Calculated properties

Compound & Case & Method & Remark & Result \\
\hline
unmodified gold (111) & ordered monolayer of C6H6O (R-OH → RO* + ½ H2, R = phenyl), 4.58 molecules per square nanometre, with 2 in the computational cell & rev-vdW-DF2 & not checked against measurements; without the herringbone reconstruction & per-molecule reaction energy ΔE_r (from the uncoated surface and gaseous reactant, ΔE_r < 0 favorable) 0.45 eV; areal reaction energy ΔE/A (uncoated surface and gas as reference, ΔE < 0 favorable) 2.1 eV/nm²; substrate work function before coating 5.48 eV \\
bare tetragonal SrTiO3(001), SrO-ended & ordered monolayer of the amine C12H27N (R-NH2 → RNH2*, R = dodecyl), 4.95 molecules per square nanometre, with 3 in the computational cell & r²SCAN+rVV10 on rev-vdW-DF2 geometries & not checked against measurements & per-molecule reaction energy ΔE_r (from the uncoated surface and gaseous reactant, ΔE_r < 0 favorable) -1.76 eV \\
unmodified silver (111) & ordered monolayer of the phosphonic acid C11H25O4P (R-PO(OH)2 → RPO3H* + ½ H2, R = 11-hydroxyundecyl), 3.47 molecules per square nanometre, with 1 in the computational cell & rev-vdW-DF2 & not checked against measurements & per-molecule reaction energy ΔE_r (from the uncoated surface and gaseous reactant, ΔE_r < 0 favorable) -1.97 eV; areal reaction energy ΔE/A (uncoated surface and gas as reference, ΔE < 0 favorable) -6.9 eV/nm²; substrate work function before coating 4.81 eV \\
bare m-ZrO₂(001) surface & ordered monolayer of the alcohol C10H5F17O (R-OH → RO* + H*, R = 1H,1H,2H,2H-perfluorodecyl, H* on a surface anion), 2.48 molecules per square nanometre, with 2 in the computational cell & rev-vdW-DF2 & not checked against measurements; the surface may rebuild to a lower form & per-molecule reaction energy ΔE_r (from the uncoated surface and gaseous reactant, ΔE_r < 0 favorable) -2.74 eV; areal reaction energy ΔE/A (uncoated surface and gas as reference, ΔE < 0 favorable) -6.8 eV/nm² \\
uncoated rutile-phase SnO₂(110) & ordered monolayer of the phosphonic acid C2H7O3P (R-PO(OH)2 → RPO3H* + H*, R = ethyl, H* on a surface anion), 4.66 molecules per square nanometre, with 2 in the computational cell & BEEF-vdW on rev-vdW-DF2 geometries & not checked against measurements; sensitive to the slab's thickness; not every molecule is bonded to the surface & per-molecule reaction energy ΔE_r (from the uncoated surface and gaseous reactant, ΔE_r < 0 favorable) -2.12 eV \\
bare Ta(110) & ordered monolayer of the alkyne C12H5F17 (R-C≡CH → RCC* + ½ H2, R = 1H,1H,2H,2H-perfluorodecyl), 3.26 molecules per nm², 1 per cell & BEEF-vdW on rev-vdW-DF2 geometries & not checked against measurements & per-molecule reaction energy ΔE_r (from the uncoated surface and gaseous reactant, ΔE_r < 0 favorable) -4.49 eV; substrate work function before coating 4.99 eV \\
uncoated rutile-phase TiO₂(110) & ordered monolayer of the thiol C11H25NS (R-SH → RS* + H*, R = 11-aminoundecyl, H* on a surface anion), 2.61 molecules per square nanometre, with 1 in the computational cell & optB88-vdW on rev-vdW-DF2 geometries & not checked against measurements; sensitive to the slab's thickness & per-molecule reaction energy ΔE_r (from the uncoated surface and gaseous reactant, ΔE_r < 0 favorable) -2.26 eV \\
bare GaN(10-10) & ordered monolayer of the sulfonic acid C6H6O3S (R-SO3H → RSO3* + H*, R = phenyl, H* on a surface anion), 3.04 molecules per nm², 1 per cell & BEEF-vdW on rev-vdW-DF2 geometries & not checked against measurements & per-molecule reaction energy ΔE_r (from the uncoated surface and gaseous reactant, ΔE_r < 0 favorable) -3.67 eV \\
bare Ru(10-10) & ordered monolayer of the amine C4H11N (R-NH2 → RNH2*, R = butyl), 3.49 molecules per nm², 2 per cell & r²SCAN+rVV10 on rev-vdW-DF2 geometries & not checked against measurements & per-molecule reaction energy ΔE_r (from the uncoated surface and gaseous reactant, ΔE_r < 0 favorable) -1.74 eV; substrate work function before coating 4.83 eV \\
surface-hydroxylated alpha-Al₂O₃(0001) with bridged OH groups at an areal density of 15.3 nm⁻² & ordered monolayer of the aminosilane C15H35NOSi (O-H* + R-SiMe2(NMe2) → O-SiMe2R* + HNMe2, R = 11-hydroxyundecyl), 2.56 molecules per square nanometre, with 2 in the computational cell & rev-vdW-DF2 & not checked against measurements & per-molecule reaction energy ΔE_r (from the uncoated surface and gaseous reactant, ΔE_r < 0 favorable) -1.12 eV; areal reaction energy ΔE/A (uncoated surface and gas as reference, ΔE < 0 favorable) -2.9 eV/nm² \\
clean (110) facet of RuAl & ordered monolayer of the thiol C4H10S (R-SH → RS* + ½ H2, R = butyl), 5.32 molecules per square nanometre, with 2 in the computational cell & r²SCAN+rVV10 on rev-vdW-DF2 geometries & not checked against measurements; r2SCAN+rVV10's magnetism here may be an artefact & per-molecule reaction energy ΔE_r (from the uncoated surface and gaseous reactant, ΔE_r < 0 favorable) -2.36 eV; substrate work function before coating 4.81 eV \\
unmodified aluminum (111) & ordered monolayer of the amine C18H39N (R-NH2 → RNH2*, R = octadecyl), 4.15 molecules per square nanometre, with 2 in the computational cell & optB88-vdW on rev-vdW-DF2 geometries & not checked against measurements; a thicker slab binds a little more weakly & per-molecule reaction energy ΔE_r (from the uncoated surface and gaseous reactant, ΔE_r < 0 favorable) -2.73 eV \\
unmodified iridium (111) & ordered monolayer of the phosphonic acid C12H11O3P (R-PO(OH)2 → RPO3H* + ½ H2, R = biphenyl-4-yl), 4.49 molecules per square nanometre, with 2 in the computational cell & optB88-vdW on rev-vdW-DF2 geometries & not checked against measurements; a thicker slab probably binds a little more strongly & per-molecule reaction energy ΔE_r (from the uncoated surface and gaseous reactant, ΔE_r < 0 favorable) -2.19 eV \\